Computed values

According to r2SCAN+rVV10, AuZn2In (space group No. 59) has a ρ of 10.36 g/cm^3, an energy relative to competing phases of 61 meV/atom, a cohesive energy of 2.60 eV per atom and a density of states at the Fermi level of 0.30 per eV per atom.
According to r2SCAN+rVV10, ZrNbMoS5 (space group Cmc21) has a calculated direct band gap of 0.20 eV.
At the DFT-r2SCAN level, Rb4WS5 (space group No. 11) shows a magnetic moment of 0.0 μ_B/atom.
According to DFT-r2SCAN, PrZn3MnN4 (space group No. 111) has a mean atomic volume of 14 A^3/atom.
According to r2SCAN+rVV10, Cu2Hg2SiSe5 (space group No. 81) has a ΔEf of -0.3 eV per atom.
At the r2SCAN+rVV10 level, Fe5AgSe2 (space group Cmcm) shows a mean atomic volume of 17 A^3/atom.
According to DFT-r2SCAN, thulium monotelluride (space group No. 187) (remark: 4f moments left out) has a largest atom-resolved magnetic moment of 0.29 Bohr magnetons, a saturation magnetisation μ_0M_s of 0.17 T, a magnitude of the spin polarization at the Fermi level of 12 % and a lowest energy among non-FM spin configurations, referenced to FM of 5 meV per magnetic atom.
According to DFT-r2SCAN, Fe3Rh4In (space group No. 229) has a ΔEf of -0.3 eV per atom.
At the DFT-r2SCAN level, Cu8Bi (space group P3) shows a magnetic moment of 0.0 μ_B/atom.
According to DFT-r2SCAN, Mg2ZrAu (space group No. 143) has a ΔEf of -0.4 eV per atom.
At the r2SCAN+rVV10 level, Mg5Se3S2 (space group No. 12) shows a mean atomic volume of 19 A^3/atom.
According to DFT-r2SCAN, the (10-11) BaAuAs surface (space group No. 194) has a specific surface energy of 0.7 J/m^2.
According to r2SCAN+rVV10, WSbO5 (space group No. 9) has a mean atomic volume of 12 A^3/atom.
According to r2SCAN+U, Fe3VO7 (space group R3m) has a largest atom-resolved magnetic moment of 3.85 Bohr magnetons, a saturation magnetisation μ_0M_s of 0.00 T and a lowest energy among non-FM spin configurations, referenced to FM of -153 meV per magnetic atom.
According to r2SCAN+U, Cu9Mg8Fe3Sb4O27 (space group P321) (remark: the magnetic order is undecided) has a largest atom-resolved magnetic moment of 3.76 Bohr magnetons, a saturation magnetisation μ_0M_s of 0.10 T and a lowest energy among non-FM spin configurations, referenced to FM of -299 meV per magnetic atom.
According to r2SCAN+U, Rb3NaFe12O20 (space group F23) has a magnetic moment of 0.0 μ_B/atom.